DFT results

RPBE at r2SCAN's lattice gives an interstitial Be atom neighboring Al substituting for Ga in hexagonal GaN (Cs geometry, charge q = +2) (remark: further local modes may be missing) an average distance between the defect Be atom and 3 neighboring N atoms of 1.681 angstrom and an average distance between the defect Al atom and 2 neighboring N atoms of 1.844 angstrom.